| formula | system | method | remark | lower principal strain of the electrode to fit the film (positive if tensile) [%] | higher principal strain of the electrode to fit the film (positive if tensile) [%] |
|---|---|---|---|---|---|
| tetragonal (P4mm) PbZr0.5Ti0.5O3(001) sandwiched between short-circuited Cr(001) electrodes | 17 cation planes thick, ending in (Zr,Ti)O2, ordered alloy, bcc Cr strained to fit the film, abrupt single-domain model | r²SCAN+rVV10 | not checked against measurements | 0.0 | 0.0 |
| shorted thin-film capacitor of wurtzite-structured ZnO(0001) with Ti-terminated TiN(111) as top and bottom electrodes | film: 8 cation layers, single domain, electrodes: rock-salt TiN strained to film | r²SCAN+rVV10 | not checked against measurements | -4.7 | -4.7 |
| tetragonal P4mm PbZr0.5Ti0.5O3(001) slab between two TiN(001) contacts held at the same potential | 17 cation planes thick, ending in (Zr,Ti)O2, ordered alloy, rock-salt TiN strained to fit the film, abrupt single-domain model | r²SCAN+rVV10 | not checked against measurements | -5.5 | -5.5 |